First-principles data

Hf0.5Zr0.5O2:(La,F) in the polar Pca2₁ phase, 6.25% cation-site La and 3.12% anion-site F, unstressed, one Hf15Zr15La2O62F2 special quasi-random structure, single-domain, long axis labelled 1, positive 3 along the polarization relative to the fluorite parent phase by PBEsol (remark: not checked against measurements) => piezoelectric constant e33 -1.44 C/m², piezoelectric constant e31 -1.60 C/m², piezoelectric constant e32 -1.41 C/m², piezoelectric constant e15 -0.25 C/m², piezoelectric constant e24 0.76 C/m²